Simulation summary

| Compound | Case | Theory | Remark | Distance from the Y atom to its nearest neighbour, P (charge +1) [Å] | Displacement of the Y atom from the lattice site (charge +1) [Å] |
|---|---|---|---|---|---|
| cubic aluminum phosphide | Y atom occupying an Al lattice site | r2SCAN | this charge state isn't settled | 2.63 | 0.53 |